First-principles data

[r2SCAN] Al2VLa in No. 12: ΔEf = -0.32 eV atom⁻¹
[r2SCAN] As8O21 in C2, no spin: ΔEf = -1.08 eV atom⁻¹
[r²SCAN+rVV10] ZnCoTiSb2 in No. 31: ΔEf = -0.35 eV atom⁻¹
[r2SCAN] Ir5NiCo4 in No. 10: ΔEf = 0.05 eV atom⁻¹